DFT results

compound; system; functional; remark; result
gas-phase reaction RhCp(CO)2 → Rh(CO)2 + Cp; -; r2SCAN-D4//PBE0-D3(BJ); not checked against measurements; BDE_298 364.7 kJ/mol
the gas-phase reaction AlMe2Ph → AlMe2 + Ph; -; ωB97M(2)//PBE0-D3(BJ); not checked against measurements; BDE_298 401.1 kJ/mol
gas-phase reaction Cu(nacnac)(vtms) → Cu(nacnac) + SiMe3(vinyl); nacnac: N,N'-dimethyl-2,4-pentanediiminato, vtms: vinyltrimethylsilane; r2SCAN-D4//PBE0-D3(BJ); this method missed its lab check; BDE_298 171.9 kJ/mol
gas-phase reaction GeCl3(NC4H8) → GeCl3 + NC4H8; NC4H8: pyrrolidino; CCSD(T)//PBE0-D3(BJ); not checked against measurements; BDE_298 312.6 kJ/mol
gas-phase reaction AsCl2(NHtBu) → AsCl2 + NHtBu; -; PBE0-D3(BJ); not checked against measurements; "BDE_298 266.5 kJ/mol; ΔrS(298 K, 1 bar) 191 J/(mol K)"
the gas-phase reaction RuCpH(CO)2 → RuH(CO)2 + Cp; -; r2SCAN-D4//PBE0-D3(BJ); not checked against measurements; BDE_298 442.0 kJ/mol
gas-phase reaction WF6(CO) → WF6 + CO; -; PBE0-D3(BJ); "this method missed its lab check; a ligand is only loosely held"; "BDE_298 1.3 kJ/mol; ΔrS(298 K, 1 bar) 82 J/(mol K)"
the gas-phase reaction Hf(vinyl)4 → Hf(vinyl)3 + vinyl; -; ωB97M-V//PBE0-D3(BJ); not checked against measurements; "BDE_298 352.9 kJ/mol; ΔrG (298 K, 1 bar) 305 kJ/mol; ΔrG (500 K, 1 bar) 269 kJ/mol; ΔrG (700 K, 1 bar) 232 kJ/mol"
gas-phase reaction TeMe(NH2) → TeMe + NH2; -; r2SCAN-D4//PBE0-D3(BJ); "not checked against measurements; spin-orbit coupling is treated only roughly"; BDE_298 203.6 kJ/mol
the gas-phase reaction Ir(acac)(C4H6) → Ir(C4H6) + acac; C4H6: butadiene, acac: acetylacetonato; PBE0-D3(BJ); not checked against measurements; "BDE_298 493.3 kJ/mol; ΔrS(298 K, 1 bar) 223 J/(mol K)"
gas-phase reaction GeHBr3 → GeHBr2 + Br; -; CCSD(T)//PBE0-D3(BJ); -; BDE_298 321.9 kJ/mol
gas-phase reaction Ru(OAc)3 → Ru(OAc)2 + OAc; -; PBE0-D3(BJ); not checked against measurements; "BDE_298 308.4 kJ/mol; ΔrS(298 K, 1 bar) 199 J/(mol K)"
gas-phase reaction V(CF3)4 → V(CF3)3 + CF3; -; ωB97M-V//PBE0-D3(BJ); "the functionals disagree widely; a species has a lower, rearranged form"; "BDE_298 226.1 kJ/mol; ΔrG (298 K, 1 bar) 156 kJ/mol; ΔrG (500 K, 1 bar) 111 kJ/mol; ΔrG (700 K, 1 bar) 68 kJ/mol"
the gas-phase reaction Hf(vinyl)(NMe2)3 → Hf(NMe2)3 + vinyl; -; PBE0-D3(BJ); not checked against measurements; "BDE_298 359.5 kJ/mol; ΔrS(298 K, 1 bar) 169 J/(mol K)"
gas-phase reaction Mg(acac)2(SMe2) → Mg(acac)2 + Me2S; acac: acetylacetonato; ωB97M(2)//PBE0-D3(BJ); not checked against measurements; BDE_298 35.4 kJ/mol
gas-phase reaction SiMe3(CF3) → SiMe2(CF3) + Me; -; r2SCAN-D4//PBE0-D3(BJ); -; BDE_298 362.7 kJ/mol
gas-phase reaction Ga(NH2)(NMe2)2 → Ga(NH2)(NMe2) + NMe2; -; r2SCAN-D4//PBE0-D3(BJ); not checked against measurements; BDE_298 279.4 kJ/mol
gas-phase reaction Co(CO)2(NO)(SMe2) → Co(CO)(NO)(SMe2) + CO; -; ωB97M(2)//PBE0-D3(BJ); "this method missed its lab check; the functionals disagree widely"; BDE_298 210.8 kJ/mol
the gas-phase reaction Mo(OiPr)5 → Mo(OiPr)4 + OiPr; -; r2SCAN-D4//PBE0-D3(BJ); "not checked against measurements; a ground state's spin is unsure"; BDE_298 319.2 kJ/mol
gas-phase reaction Sn(OMe)4 → Sn(OMe)3 + OMe; -; PBE0-D3(BJ); not checked against measurements; "BDE_298 276.5 kJ/mol; ΔrS(298 K, 1 bar) 173 J/(mol K)"
gas-phase reaction Cu(acnac) → Cu + acnac; acnac: 4-methylamino-3-penten-2-onato; PBE0-D3(BJ); not checked against measurements; "BDE_298 319.1 kJ/mol; ΔrS(298 K, 1 bar) 152 J/(mol K)"
the gas-phase reaction Ir(acnac)3 → Ir(acnac)2 + acnac; acnac: 4-methylamino-3-penten-2-onato; r2SCAN-D4//PBE0-D3(BJ); not checked against measurements; BDE_298 304.5 kJ/mol
gas-phase reaction ZnH(NiPr2) → ZnH + NiPr2; -; r2SCAN-D4//PBE0-D3(BJ); not checked against measurements; BDE_298 284.1 kJ/mol
gas-phase reaction SeH(CF3) → SeH + CF3; -; ωB97M(2)//PBE0-D3(BJ); -; BDE_298 272.4 kJ/mol
the gas-phase reaction B(NMe2)2(OH) → B(NMe2)(OH) + NMe2; -; PBE0-D3(BJ); not checked against measurements; "BDE_298 437.6 kJ/mol; ΔrS(298 K, 1 bar) 195 J/(mol K)"
gas-phase reaction TiH → Ti + H; -; r2SCAN-D4//PBE0-D3(BJ); "not checked against measurements; a ground state's spin is unsure"; BDE_298 283.9 kJ/mol
gas-phase reaction MnCp(CO)2(SMe2) → MnCp(CO)2 + Me2S; -; CCSD(T)//PBE0-D3(BJ); a ground state's spin is unsure; BDE_298 166.7 kJ/mol
gas-phase reaction CoCl2(OH2) → CoCl2 + H2O; -; ωB97M(2)//PBE0-D3(BJ); this method missed its lab check; BDE_298 62.9 kJ/mol
gas-phase reaction CH3Br → CH3 + Br; -; CCSD(T)//PBE0-D3(BJ); -; BDE_298 287.4 kJ/mol
gas-phase reaction InMe3(NH3) → InMe3 + NH3; -; ωB97M-V//PBE0-D3(BJ); this method missed its lab check; "BDE_298 61.1 kJ/mol; ΔrG (298 K, 1 bar) 23 kJ/mol; ΔrG (500 K, 1 bar) -5 kJ/mol; ΔrG (700 K, 1 bar) -31 kJ/mol"
gas-phase reaction BiFCl2 → BiCl2 + F; -; PBE0-D3(BJ); not checked against measurements; "BDE_298 391.9 kJ/mol; ΔrS(298 K, 1 bar) 130 J/(mol K)"
the gas-phase reaction GaMe2(acac) → GaMe(acac) + Me; acac: acetylacetonato; CCSD(T)//PBE0-D3(BJ); not checked against measurements; BDE_298 334.1 kJ/mol